r2SCAN run on amorphous InGaZnO₄, O atom (bonded to 1 In and 2 Ga; 3.43 Å from the defect) at an O vacancy (charge 0; the missing O was bonded to 1 In and 2 Zn; nearest metals Zn at 1.9 Å, In at 1.9 Å, Zn at 2.3 Å, Ga at 2.8 Å and Ga at 3.0 Å) (remark: such values missed their lab check; a learned potential made the glass) finished: quadrupole coupling C_Q of ¹⁷O = 5.51 MHz, field-gradient asymmetry η = 0.71